Simulation summary

formula	method	remark	energy change on exchange with a top-layer atom [eV]
one Co atom adsorbed on two Al monolayers grown pseudomorphically on Ru(0001)	r²SCAN+rVV10	the adatom is metastable, as it's lower once it enters or rearranges the surface; probably depends on the cell's size; the added element's arrangement is assumed	-3.973
a single W adatom on Cu(111) with Mn in a quarter of its top layer	PBEsol	functionals disagree on its spin; the added element's arrangement is assumed	-1.259
a single Hf adatom on Al(100)	r²SCAN+rVV10	-	-1.844
W adatom on Rh(110)	PBEsol	the adatom is metastable, as it's lower once it enters or rearranges the surface	-0.940
one Ti atom adsorbed on the Au(111) slab with an applied equibiaxial tensile strain of 3%	r²SCAN+rVV10	the adatom is metastable, as it's lower once it enters or rearranges the surface; functionals disagree on its spin	-1.133
Sn adatom on Ta(100)	r²SCAN+rVV10	-	2.046
Ge adatom on Pd(100)	PBEsol	-	0.504